{"formula": "amorphous Al2O3 with 7.2 OH/nm²", "case": "trimethoxy(phenyl)silane adsorbed, 2.22 nm² of surface per supercell", "xc": "transition-state theory on r²SCAN+rVV10", "remark": "not checked against measurements; one patch of a glass that a learned potential made; the slab has a lower form", "Arrhenius activation energy of molecular desorption at 250 °C [eV]": 1.54, "log10 of the prefactor of molecular desorption in s⁻¹ at 250 °C": 20.9, "decadic logarithm of the molecular desorption rate constant in s⁻¹ at 150 °C": 2.5, "decadic logarithm of the molecular desorption rate constant in s⁻¹ at 250 °C": 6.1, "decadic logarithm of the molecular desorption rate constant in s⁻¹ at 350 °C": 8.4, "decadic logarithm of the molecular desorption rate constant in s⁻¹ at 450 °C": 10.1}
{"formula": "a-InGaZnO4 cooled at a rate of 3 × 10¹² K/s", "case": "Zn atom (bonded to 4 O and 1 H; to 4 O without the defect; 1.77 Å from the defect) at an O vacancy holding one H (charge +1; as H on metal; the missing O was bonded to 1 In, 1 Ga and 2 Zn; nearest metals Zn at 1.7 Å, Zn at 1.8 Å, Ga at 2.1 Å, In at 3.0 Å and Zn at 3.2 Å)", "xc": "DFT-r2SCAN", "remark": "not checked against measurements; a learned potential made the glass; includes a lasting rearrangement of the glass; without the cell's charged background, about 0.2 eV higher per unit of positive charge; with the core hole its sign may differ", "initial-state Zn 1s core-level binding energy shift relative to the Zn average in the defect-free film [eV]": 0.44, "defect-induced initial-state shift in the Zn 1s binding energy of the same atom [eV]": 0.47}
{"formula": "amorphous Si3N4 with 4.3 NH2 and 4.3 NH per nm²", "case": "reaction N-H* + ZrCl4 → N-ZrCl3* + HCl, 1.16 nm² cell, gas at 10 Pa", "xc": "transition-state theory on r²SCAN+rVV10", "remark": "this method missed its lab check on sticking probabilities; an unconfirmed saddle; its edge-sharing tetrahedra may be unusually reactive; one patch of a glass that a learned potential made; the slab has a lower form; with estimated vibrations", "log10 of the net turnover frequency in s⁻¹ at 150 °C, neglecting competing reactions": -1.1, "log10 of the net turnover frequency in s⁻¹ at 250 °C, neglecting competing reactions": 1.7, "log10 of the net turnover frequency in s⁻¹ at 350 °C, neglecting competing reactions": 3.4, "log10 of the net turnover frequency in s⁻¹ at 450 °C, neglecting competing reactions": 3.9}
{"formula": "an isolated pair of neutral Fe and Pb atoms", "case": "lowest electronic state found, relative to the separate atoms", "xc": "scalar-relativistic ωB97M-V", "remark": "not checked against measurements; lacks spin-orbit coupling, which matters here", "potential energy of interaction with the atoms 1 Å apart [eV]": 190.8, "potential energy of interaction with the atoms 1.1 Å apart [eV]": 125.0, "potential energy of interaction with the atoms 1.2 Å apart [eV]": 82.30, "potential energy of interaction with the atoms 1.3 Å apart [eV]": 53.96, "potential energy of interaction with the atoms 1.4 Å apart [eV]": 35.57, "potential energy of interaction with the atoms 1.5 Å apart [eV]": 23.04}
{"formula": "V_O with 2 added H near the a-HfO2/a-InGa3Zn2O8 interface", "case": "1.4 angstroms inside the InGa3Zn2O8 (amorphous) from interface 1", "xc": "DFT-HSE06", "remark": "one site in one model; includes a wider rearrangement of the stack; a lower structure may be missing; the passivant doesn't stay bonded at the defect; not checked against measurements", "defect passivation energy, H2 molecule reference, mid-gap Fermi level of amorphous InGa3Zn2O8 (negative = energy released) [eV]": -4.89}
{"formula": "amorphous TiO2 with 4.1 OH/nm²", "case": "reaction O-H* + Ti(NMe2)4 → O-Ti(NMe2)3* + HNMe2 (Ti(NMe2)4 = tetrakis(dimethylamido)titanium) at a full inhibitor layer of butanethiol (bound by BuSH + OH* → C4H9S* + H2O; 2.7 per nm²), A = 1.46 nm², P = 10 Pa", "xc": "transition-state theory on r²SCAN+rVV10", "remark": "not checked against measurements; a lower path may exist; a surface atom is drawn up, over an unknown barrier; from a constrained structure, not a true saddle; one patch of a glass that a learned potential made; the top may be a constrained point on the way into the layer; with estimated vibrations", "log10 of the pre-exponential factor for the reaction from the adsorbed state in s⁻¹ at 250 °C": 13.1, "log10 k_fwd (k_fwd in s⁻¹, adsorbed reactant) at 250 °C": 2.4}
{"formula": "amorphous HfO2 surface with an initial OH density of 6.7 nm⁻², after uptake of 3.3 HCl nm⁻²", "case": "periodic surface cell, 1.20 nm² in area", "xc": "r²SCAN+rVV10", "remark": "a rebuilt layer, which a real surface needn't reach; one patch of a glass that a learned potential made", "mean Bader charge of added Cl bonded to 1 Hf [e]": -0.73, "average Cl–Hf bond length of added Cl bonded to 1 Hf [Å]": 2.551}
{"formula": "pristine Cu(100)", "case": "Mo atom (in ClMoO2; bonded to 2 O and Cl, and to Cu of the surface) of reacted MoO2Cl2 (split into ClMoO2 (on Cu) and Cl (on Cu)), surface concentration Γ = 0.99 nm⁻²", "xc": "r²SCAN+rVV10", "remark": "other products may be lower", "shortest Mo–O bond [Å]": 1.74, "Mo-O bond length (max) [Å]": 1.79, "bonded Mo–Cl distance [Å]": 2.26, "Mo–Cu bond length to the surface [Å]": 2.44, "vertical offset Δz from the highest non-H atom of the pre-adsorption surface [Å]": 2.0}
{"formula": "gas-phase dissociative electron attachment e⁻ + PhCF3 → C7H5F2⁻ (SMILES F[C](F)c1ccccc1) + F", "case": "parent molecule: trifluoromethylbenzene", "xc": "PBE0-D3(BJ)//ωB97X-D3(BJ)", "remark": "not checked against measurements", "thermochemical onset at 0 K [eV]": 4.00}
{"formula": "surface reaction H2* + I* → HI* + H* on the Mo(321) surface", "xc": "rev-vdW-DF2", "remark": "not checked against measurements", "reaction energy with each species adsorbed separately [eV]": 1.38}
{"formula": "wurtzite-type Al0.67Sc0.33N with lutetium substituted on 2.08% of the cation sites", "case": "fully relaxed, one Al31Sc16LuN48 SQS, lowest unconstrained polarization switching pathway found for 48 f.u.", "xc": "DFT-PBEsol", "remark": "not checked against measurements", "energy barrier for polarization reversal [meV per formula unit]": 59.3}
{"formula": "hexagonal La2O3", "sg": "P-3m1, No. 164", "case": "Zn at the La position (Zn_La), spin magnetic moments of 1 and 0 μB in charge states -2 and -3, respectively", "xc": "DD-r²SCAN", "remark": "one charge is never the lowest (negative U); such barriers missed their lab check, and real ones can be far lower", "classical electron-capture energy barrier from the crossing of the configuration-coordinate curves, initial charge -2 [eV]": 0.01, "activation barrier for capture of an electron at charge -2, Marcus model [eV]": 0.02}
{"formula": "amorphous In-Ga-Zn oxide (In:Ga:Zn = 2:1:1)", "case": "O atom (bonded to 2 In and 1 Ga; 3.22 Å from the defect) at an O vacancy (charge +2; the missing O was bonded to 1 In and 2 Ga; nearest metals In at 2.0 Å, Ga at 2.6 Å, Ga at 2.7 Å, Zn at 3.1 Å and Zn at 3.3 Å)", "xc": "DFT-r2SCAN", "remark": "such values missed their lab check; a learned potential made the glass", "¹⁷O C_Q [MHz]": 6.07, "quadrupole asymmetry parameter η": 0.12}
{"formula": "amorphous In-Ga-Zn oxide (In:Ga:Zn = 2:2:1)", "case": "O atom (bonded to 2 Ga and 1 Zn; 2.91 Å from the defect) at interstitial H (charge +1; as a hydroxyl; nearest metals Ga at 2.3 Å, Ga at 2.5 Å, Zn at 2.6 Å, In at 2.7 Å and Zn at 3.2 Å)", "xc": "HSE06 on r²SCAN geometries", "remark": "such values missed their lab check; a learned potential made the glass", "¹⁷O C_Q [MHz]": 6.11}
{"formula": "reaction cyclo[CH(SiH3)CHCHCHCH]* → cyclo[CH(SiH2)CHCHCHCH]* + H* on Si-terminated hexagonal MoSi2(10-11)", "xc": "r²SCAN+rVV10//rev-vdW-DF2", "remark": "the same calculation in rev-vdW-DF2 missed its lab check; the saddle is mainly another motion than the bond's breaking", "activation barrier relative to the adsorbed reactant [eV]": 0.56, "E_a,app (from the gas-phase reactant) [eV]": -0.80}
{"formula": "gaseous HfEt(NMe2)", "case": "name: (dimethylamido)(ethyl)hafnium", "xc": "B2GP-PLYP-D3(BJ)//ωB97X-D3(BJ)", "remark": "not checked against measurements; the spin-orbit correction may lower a closed shell slightly too much", "ionisation energy (vertical) [eV]": 6.16, "adiabatic ionization potential with rearrangement of the cation [eV]": 5.84}
{"formula": "Ag", "sg": "Fm-3m, No. 225", "case": "(110)-oriented surface, reconstruction not included", "xc": "RPBE on rescaled PBEsol geometries", "remark": "not checked against measurements", "surface energy σ [J/m^2]": 0.66, "measured": "Ag (Fm-3m): mean surface energy = 1.14 J/m² (crystal-vapour)"}
{"formula": "TaH3Cp adsorbed on Si-terminated TaSi2(10-12)", "xc": "RPBE//rev-vdW-DF2", "remark": "the same calculation in rev-vdW-DF2 missed its lab check; the surface itself rearranges", "formation energy w.r.t. Ta(s) + CH4(g) + H2(g) [eV]": 4.97}
{"formula": "amorphous hydrogenated silicon carbonitride (a-SiCN:H) containing 21 at.% hydrogen (Si46N32C26H28 model)", "case": "one NH3 molecule, saddle point at one simulation cell's bottleneck, Si8C3N5 ring, centered 1.33 Å from the closest atom of the pristine glass, closest contact H···H = 1.70 Å", "xc": "r²SCAN+rVV10", "remark": "the glass is a bond-switching model; bonds of the glass change; for the intact gas, which may also react with the glass; counted from a lower form of the glass; a lower path may be missing", "sum of the net Bader charges of the molecule's atoms [e]": -0.02, "maximum intramolecular bond distance [Å]": 1.020, "maximum host-atom displacement [Å]": 1.62, "E_strain (glass) [eV]": 1.31}
{"formula": "isolated system of one neutral zirconium atom and one neutral gold atom", "case": "lowest state found, referenced to the free atoms", "xc": "scalar-relativistic MP2", "remark": "not checked against measurements", "potential energy of interaction with the atoms 2.2 Å apart [eV]": -2.142}
{"formula": "dissociative ionization of gas-phase SeO2Br by electron impact to give SeO2⁺ + Br + 2e⁻", "xc": "B2GP-PLYP-D3(BJ)//ωB97X-D3(BJ)", "remark": "not checked against measurements", "thermochemical onset at 0 K [eV]": 11.87}
{"formula": "bare TiN(100)", "case": "HfCl4 adsorbed on a full inhibitor layer of 3-hexyne (bound by hexyne → C6H9* + ½ H2; 2.8 per nm²), less one molecule per cell,, 1.78 nm² cell", "xc": "r²SCAN+rVV10", "closest approach of the molecule's Cl to any surface Ti atom [Å]": 2.51, "closest approach of the molecule's Hf to any surface N atom [Å]": 2.18, "height of the precursor Hf atom above the topmost heavy atom of the undisturbed layer [Å]": -2.3, "adsorbate net charge from Bader analysis [e]": -0.51}
{"formula": "O-deficient, Lu-doped monoclinic Hf0.5Zr0.5O2 (P21/c), 6.25% of cation sites holding Lu and 1.56% of O sites empty for charge neutrality", "case": "in-plane lattice fixed to the polar phase's (111) plane at 0% biaxial strain, most stable orientation of this phase, one Hf15Zr15Lu2O63 special quasirandom structure", "xc": "r²SCAN+rVV10", "remark": "the monoclinic phase is strongly distorted", "average Bader charge per Lu atom [e]": 2.22, "average Bader charge per Hf atom [e]": 2.73, "average Bader charge per Zr atom [e]": 2.69, "average Bader charge per O atom [e]": -1.36}
{"formula": "the reaction BOC(CH3)(CHC(CH3)(O))* → acac* + B* on Rh(211)", "case": "acac: acetylacetonate", "xc": "harmonic transition-state theory on RPBE//rev-vdW-DF2", "log10 of the forward rate constant in s⁻¹ at 200 °C": 4.9, "log10 of the forward rate constant in s⁻¹ at 300 °C": 6.4, "log10 of the forward rate constant in s⁻¹ at 400 °C": 7.5, "log10 k_b (s⁻¹ per site, unit coverages) at 300 °C": 5.4}